AuBi, (10-10) slab, thickness ≈ 12 Å, Pb substituted for the outermost Bi by DFT-HSE06 → calculated band gap 0.00 eV
cubic Sr4AgAu3Bi4 [No. 215] by DFT-HSE06 → calculated band gap 0.00 eV
orthorhombic CoPt3 (110) [No. 47], slab thickness = 6.6 Å by DFT-HSE06 → calculated band gap 0.00 eV
rhombohedral scandium(III) telluride (Sc2Te3) [No. 167], (0001) surface, slab thickness = 6.6 Å by GW (G₀W₀@r2SCAN) → calculated band gap 2.17 eV
tetragonal Ir8Pt (100) [No. 139], slab thickness = 12.2 Å by DFT-HSE06 → calculated band gap 0.00 eV
monoclinic Ca2Zn2AsPH2 [No. 8] by evGW0@r2SCAN → calculated band gap 1.97 eV
orthorhombic AgCu5 (010) [No. 38], slab thickness = 5.3 Å by DFT-PBEsol → calculated band gap 0.00 eV
tetragonal Nb3IrPt2 [No. 123] by HISS → calculated band gap 0.00 eV
monoclinic La3PdZn (100) [No. 12], slab thickness = 8.2 Å by DFT-r2SCAN → calculated band gap 0.00 eV
hexagonal MoNi2 (10-11) [No. 191], slab thickness = 10.2 Å by DFT-HSE06 → calculated band gap 0.00 eV
tetragonal Ca4Ir [No. 141] by DFT-HSE06 → calculated band gap 0.00 eV
RuPtP, (110) slab, thickness ≈ 8 Å, Ir substituted for the outermost Pt by HISS+SOC → calculated band gap 0.00 eV